DFT results

Within DFT-r2SCAN, Al2 Li4 Nb4 O25 Ti5 in P1 is found to have an electronic part of the relative permittivity (ε$_{el}$) of 4.69, a lowest optical phonon frequency of 59 cm-1, a highest Γ-point phonon frequency including LO–TO splitting of 1027 cm-1, a largest principal refractive index of 2.21 and a largest principal Born effective charge of Nb of 10.09 e. Tc2GaAlGeSi in P4mm was studied in HSEsol, where its electronic part of the relative permittivity (ε$_{el}$) equals 16.95, its wavenumber of the lowest optical phonon at the Γ point equals 147 cm-1 and its highest Γ-point phonon frequency including LO–TO splitting equals 454 cm-1. Within DFT-r2SCAN, Ca2 O16 Zr7 in P1 is found to have an electronic part of the relative permittivity (ε$_{el}$) of 4.56, a wavenumber of the lowest optical phonon at the Γ point of 109 cm-1, a highest Γ-point phonon frequency including LO–TO splitting of 779 cm-1 and a mean infrared-active phonon frequency of 247 cm-1. Al2 Mg2 N4 Sr1 in P4/m was studied in DFT-HSE06, where its electronic part of the relative permittivity (ε$_{el}$) equals 4.66, its wavenumber of the lowest optical phonon at the Γ point equals 46 cm-1 and its highest Γ-point phonon frequency including LO–TO splitting equals 868 cm-1. Within DFT-r2SCAN, Cu1 Li1 S4 Si1 Sr1 in Pc is found to have an electronic part of the relative permittivity (ε$_{el}$) of 4.97, a wavenumber of the lowest optical phonon at the Γ point of 45 cm-1 and a highest Γ-point phonon frequency including LO–TO splitting of 564 cm-1. Bi3 Br1 S4 in C2/m was studied in DFT-r2SCAN, where its electronic part of the relative permittivity (ε$_{el}$) equals 6.82, its wavenumber of the lowest optical phonon at the Γ point equals 6 cm-1, its highest Γ-point phonon frequency including LO–TO splitting equals 295 cm-1 and its mean infrared-active phonon frequency equals 9 cm-1. Within HSEsol, Ge5 S8 Se8 Si3 in P222 is found to have an electronic part of the relative permittivity (ε$_{el}$) of 3.76, a wavenumber of the lowest optical phonon at the Γ point of 30 cm-1 and a highest Γ-point phonon frequency including LO–TO splitting of 623 cm-1. Within DFT-r2SCAN, PbBrCl in Pnma is found to have an electronic part of the relative permittivity (ε$_{el}$) of 5.22, a wavenumber of the lowest optical phonon at the Γ point of 22 cm-1, a highest Γ-point phonon frequency including LO–TO splitting of 203 cm-1 and a mean infrared-active phonon frequency of 40 cm-1. F11 La8 N7 in C2/m was studied in r²SCANh, where its electronic part of the relative permittivity (ε$_{el}$) equals 3.48. Na1 Nb1 O3 in R$\bar{3}$ was studied in r²SCANh, where its electronic part of the relative permittivity (ε$_{el}$) equals 3.59, its wavenumber of the lowest optical phonon at the Γ point equals 32 cm-1 and its highest Γ-point phonon frequency including LO–TO splitting equals 828 cm-1. Al1 F9 Hg3 Sn2 in C2/m was studied in B3LYP, where its electronic part of the relative permittivity (ε$_{el}$) equals 2.92, its wavenumber of the lowest optical phonon at the Γ point equals -75 cm-1 and its highest Γ-point phonon frequency including LO–TO splitting equals 606 cm-1. Within DFT-r2SCAN, Ga1 K1 Te2 in I4/mcm is found to have an electronic part of the relative permittivity (ε$_{el}$) of 6.88. Within DFT-r2SCAN, Ga1 O4 V1 in Pa$\bar{3}$ is found to have an electronic part of the relative permittivity (ε$_{el}$) of 3.15, a wavenumber of the lowest optical phonon at the Γ point of 20 cm-1 and a highest Γ-point phonon frequency including LO–TO splitting of 1046 cm-1. Na12Sr2Ca(CN2)9 in P-3m1 was studied in DFT-r2SCAN, where its electronic part of the relative permittivity (ε$_{el}$) equals 2.89, its lowest optical phonon frequency equals 83 cm-1, its highest Γ-point phonon frequency including LO–TO splitting equals 2136 cm-1 and its inverse effective dielectric constant (1/ε$_∞$ − 1/ε_0) equals 0.222. Within DFT-r2SCAN, Li4 O3 in P$\bar{6}$m2 is found to have an electronic part of the relative permittivity (ε$_{el}$) of 3.11, a lowest optical phonon frequency of 140 cm-1, a highest Γ-point phonon frequency including LO–TO splitting of 795 cm-1 and an inverse effective dielectric constant (1/ε$_∞$ − 1/ε_0) of 0.278. Within DFT-HSE06, CaTa3ON5 in Iba2 is found to have an electronic part of the relative permittivity (ε$_{el}$) of 7.79, a wavenumber of the lowest optical phonon at the Γ point of 57 cm-1 and a highest Γ-point phonon frequency including LO–TO splitting of 920 cm-1.